DFT results

| compound | space group | method | result |
|---|---|---|---|
| CaRuIrP2 | P3_221 | r2SCAN meta-GGA | main component Vzz of the EFG tensor at Ca -2.33 ×10²¹ V/m²; electric field gradient asymmetry η at the calcium nucleus 0.39; absolute value of eQV_zz/h at the calcium nucleus 2.30 MHz; position of the highest-frequency peak in the calcium NQR spectrum 0.485 MHz; main component Vzz of the EFG tensor at Ru 7.83 ×10²¹ V/m²; electric field gradient asymmetry η at the ruthenium nucleus 0.20 |
| MoCr2 | Cmcm | r2SCAN meta-GGA | main component Vzz of the EFG tensor at Mo -1.78 ×10²¹ V/m²; electric field gradient asymmetry η at the molybdenum nucleus 0.55; absolute value of eQV_zz/h at the molybdenum nucleus 0.947 MHz; position of the highest-frequency peak in the molybdenum NQR spectrum 0.270 MHz |
| RbAc2I7 | Cmmm | r2SCAN+rVV10 | main component Vzz of the EFG tensor at Rb 0.95 ×10²¹ V/m²; electric field gradient asymmetry η at the rubidium nucleus 0.84; absolute value of eQV_zz/h at the rubidium nucleus 3.07 MHz; position of the highest-frequency peak in the rubidium NQR spectrum 1.70 MHz; main component Vzz of the EFG tensor at Ac 7.88 ×10²¹ V/m²; electric field gradient asymmetry η at the actinium nucleus 0.71 |
| C11H11ClN2Sn | P-1 | r2SCAN+rVV10 | main component Vzz of the EFG tensor at Sn -29.7 ×10²¹ V/m²; electric field gradient asymmetry η at the tin nucleus 0.19; main component Vzz of the EFG tensor at Cl 11.1 ×10²¹ V/m²; electric field gradient asymmetry η at the chlorine nucleus 0.15; absolute value of eQV_zz/h at the chlorine nucleus 21.9 MHz; position of the highest-frequency peak in the chlorine NQR spectrum 11.0 MHz |
| Rh6Al2B | Fm-3m | r2SCAN meta-GGA | main component Vzz of the EFG tensor at Rh -4.34 ×10²¹ V/m²; electric field gradient asymmetry η at the rhodium nucleus 0.00; main component Vzz of the EFG tensor at Al 0.00 ×10²¹ V/m²; main component Vzz of the EFG tensor at B 0.00 ×10²¹ V/m² |
| CuInS2 | P3m1 | r2SCAN meta-GGA | main component Vzz of the EFG tensor at Cu 6.26 ×10²¹ V/m²; electric field gradient asymmetry η at the copper nucleus 0.00; absolute value of eQV_zz/h at the copper nucleus 33.3 MHz; position of the highest-frequency peak in the copper NQR spectrum 16.6 MHz; main component Vzz of the EFG tensor at In -12.0 ×10²¹ V/m²; electric field gradient asymmetry η at the indium nucleus 0.00 |
| ZnNbF6 | P-1 | r2SCAN meta-GGA | main component Vzz of the EFG tensor at Zn 2.20 ×10²¹ V/m²; electric field gradient asymmetry η at the zinc nucleus 0.60; absolute value of eQV_zz/h at the zinc nucleus 6.48 MHz; position of the highest-frequency peak in the zinc NQR spectrum 1.83 MHz; main component Vzz of the EFG tensor at Nb 11.8 ×10²¹ V/m²; electric field gradient asymmetry η at the niobium nucleus 0.87 |
| KSn2Br5 | I4/mcm | r2SCAN+rVV10 | main component Vzz of the EFG tensor at K 0.39 ×10²¹ V/m²; electric field gradient asymmetry η at the potassium nucleus 0.00; absolute value of eQV_zz/h at the potassium nucleus 0.564 MHz; position of the highest-frequency peak in the potassium NQR spectrum 0.282 MHz; main component Vzz of the EFG tensor at Sn 12.1 ×10²¹ V/m²; electric field gradient asymmetry η at the tin nucleus 0.67 |